First-principles data

SrMnIrAs2 (F222), -0.8% uniaxial strain along [001]
functional: optPBE-vdW
volume per atom: 20.3 Å^3/atom

hexagonal CHI3 (P6_3, No. 173), under 3 GPa pressure
functional: DFT (LDA)
volume per atom: 22.8 Å^3/atom

W3Sn (Pm-3n)
functional: DFT (LDA)
volume per atom: 16.2 Å^3/atom

orthorhombic CaCu2O3 (Pmmn, No. 59), uniaxially strained by +3% along [100]
functional: PET-OMAD-S (machine-learned potential)
volume per atom: 12.2 Å^3/atom